wurtzite AlN in P63mc, Hf on Al's site next to Hf on Al's site, charge -1, spin 1/2, about Cs symmetry, nucleus: Hf with 5 N at 2.04 to 2.93 Å, part of the defect and with the most spin, mean of 2 alike
functional: hybrid DFT (HSE06)
integrated spin magnetization in the atom's Voronoi volume: 0.250 electrons
s-orbital spin population in the atom's PAW sphere: 0.001 electrons
atomic p spin population ρ_p (PAW sphere): 0.004 electrons
atomic d spin population ρ_d (PAW sphere): 0.173 electrons

rutile (TiO2), palladium substituting for titanium (Pd_Ti), charge -2, spin 1, about D2h symmetry, nucleus: Ti with 6 O at 1.86 to 2.01 Å, 2.93 Å from the atom with the most spin, mean of 2 alike
functional: DD-PBE0 on HSE06 geometries
integrated spin magnetization in the atom's Voronoi volume: 0.000 electrons

monoclinic ZrO2, yttrium–chlorine defect pair (Y_Zr–Cl_O), charge -1, spin 1/2, on the O site with 3 Zr at a mean 2.09 Å, about C1 symmetry, nucleus: Zr with 7 O at 2.06 to 2.29 Å, 5.56 Å from the atom with the most spin
functional: PBEsol on HSE06 geometries
integrated spin magnetization in the atom's Voronoi volume: 0.008 electrons

diamond-cubic Ge in Fd-3m, vacancy of Ge next to interstitial F, at the measured lattice, charge -1, spin 1, about Cs symmetry, nucleus: Ge with 4 Ge at 2.45 to 2.48 Å, 6.68 Å from the atom with the most spin, mean of 2 alike
functional: r2SCAN on HSE06 geometries
remark: the ground state is unsure; probably depends on the cell's size
integrated spin magnetization in the atom's Voronoi volume: 0.024 electrons

cubic Y2O3 in Ia-3, zirconium substituting for yttrium (Zr_Y), charge 0, spin 1/2, on the Y site with 6 O at a mean 2.28 Å, about C3 symmetry, nucleus: Y with 6 O at 2.24 to 2.34 Å, 3.81 Å from the atom with the most spin, mean of 3 alike
functional: PBEsol on HSE06 geometries
integrated spin magnetization in the atom's Voronoi volume: 0.057 electrons

cubic diamond (C), substitutional lithium (Li_C), charge 0, spin 3/2, about C3v symmetry, nucleus: C with 4 C at 1.53 to 1.55 Å, 2.33 Å from the atom with the most spin, mean of 3 alike
functional: r2SCAN on HSE06 geometries
integrated spin magnetization in the atom's Voronoi volume: 0.046 electrons

ordered Hf0.5Zr0.5O2 in Pc, chromium substituting for hafnium (Cr_Hf), polar orthorhombic phase, Hf and Zr in alternate (001) planes, charge +1, spin 1/2, about C1 symmetry, nucleus: Cr with 6 O at 1.61 to 2.13 Å, part of the defect and with the most spin
functional: r2SCAN on HSE06 geometries
remark: may be spin-contaminated
integrated spin magnetization in the atom's Voronoi volume: 1.132 electrons

monoclinic HfO2 in P21/c, Si on Hf's site next to W on Hf's site, charge +1, spin 1/2, about C1 symmetry, nucleus: Hf with 7 O at 2.07 to 2.24 Å, 3.47 Å from the atom with the most spin
functional: hybrid DFT (HSE06)
integrated spin magnetization in the atom's Voronoi volume: 0.003 electrons
atomic d spin population ρ_d (PAW sphere): 0.003 electrons

tetragonal rutile SnO2, technetium substituting for tin (Tc_Sn), charge +1, spin 1, about C2h symmetry, nucleus: Sn with 6 O at 2.05 to 2.13 Å, 3.74 Å from the atom with the most spin, mean of 2 alike
functional: hybrid DFT (HSE06)
integrated spin magnetization in the atom's Voronoi volume: 0.003 electrons
s-orbital spin population in the atom's PAW sphere: 0.002 electrons
atomic p spin population ρ_p (PAW sphere): 0.002 electrons
atomic d spin population ρ_d (PAW sphere): 0.001 electrons

corundum (Al2O3), silicon–carbon defect pair (Si_Al–C_Al), charge +1, spin 1/2, about C3 symmetry, nucleus: Si with 6 O at 1.77 to 1.87 Å, part of the defect, 3.58 Å from the atom with the most spin
functional: DD-PBE0 on HSE06 geometries
integrated spin magnetization in the atom's Voronoi volume: 0.000 electrons

periclase (MgO), palladium substituting for magnesium (Pd_Mg), charge 0, spin 1, about Oh symmetry, nucleus: Pd with 6 O at 2.20 Å, part of the defect and with the most spin
functional: PBEsol on HSE06 geometries
integrated spin magnetization in the atom's Voronoi volume: 1.227 electrons

zinc blende GaAs in F-43m, cobalt substituting for gallium (Co_Ga), charge -1, spin 3/2, about Td symmetry, nucleus: Ga with 4 As at 2.45 to 2.46 Å, 6.94 Å from the atom with the most spin, mean of 12 alike
functional: DD-PBE0 on HSE06 geometries
integrated spin magnetization in the atom's Voronoi volume: 0.000 electrons

zinc-blende GaP in F-43m, Nb on Ga's site, charge +1, spin 1/2, about D2d symmetry, nucleus: P with 4 Ga at 2.35 to 2.36 Å, 5.96 Å from the atom with the most spin, mean of 8 alike
functional: PBEsol on HSE06 geometries
integrated spin magnetization in the atom's Voronoi volume: 0.004 electrons

diamond cubic Si in Fd-3m, nickel–selenium defect pair (Ni_i–Se_Si), charge +1, spin 1/2, about Cs symmetry, nucleus: Si with 4 Si at 2.35 to 2.36 Å, 5.8 Å from the atom with the most spin, mean of 2 alike
functional: r2SCAN on HSE06 geometries
remark: probably depends on the cell's size
integrated spin magnetization in the atom's Voronoi volume: 0.007 electrons

zinc-blende SiGe in F-43m, Cd on Si's site, an ordered alloy, charge 0, spin 1, about C3v symmetry, nucleus: Si with 4 Ge at 2.37 to 2.41 Å, 4.79 Å from the atom with the most spin, mean of 3 alike
functional: DD-PBE0 on HSE06 geometries
remark: the ground state is unsure; probably depends on the cell's size
integrated spin magnetization in the atom's Voronoi volume: 0.015 electrons

4H-SiC in P63mc, B on C's site next to Mg on Si's site, 4H polytype, charge 0, spin 1/2, on the hexagonal site of Si and the quasi-cubic site of C, about C1 symmetry, nucleus: Si with 4 C at 1.86 to 1.88 Å, 1.86 Å from the atom with the most spin
functional: PBEsol on HSE06 geometries
remark: this charge is never the stable one
integrated spin magnetization in the atom's Voronoi volume: 0.005 electrons